Q: What does TASK give for Cu2GeSe3 (Cmc21, no. 36)?
A: The electron effective mass is 0.09 m0.

Task: estimate the TPSS result for HgIn4P4S (R3m, no. 160).
Answer: electron effective mass 0.05 m0

Task: estimate the r2SCAN meta-GGA result for A-La2O3 (+2.4% shear strain between [0001] and [1-100]).
Answer: electron effective mass 1.30 m0

Q: What does HSE06 hybrid DFT give for Cs2PbHgCl6 (Fm-3m, no. 225) (-2.4% uniaxial strain along [111]) (remark: doubtful)?
A: The electron effective mass is 0.28 m0.